ωB97M-V/SMD//B3LYP-D4 with no outer waters run on [Hf(C2O4)3(H2O)2]²⁻(aq), square antiprismatic, singlet, ligand bound by 6 carboxyl O; ligand, in any protonation state: oxalate finished: q_IAO(Hf) = 1.75 e, mean intrinsic atomic orbital charge per oxalate ligand = -1.38 e, average net charge per water ligand from IAO population analysis = 0.20 e, most positive H atomic charge (IAO) = 0.440 e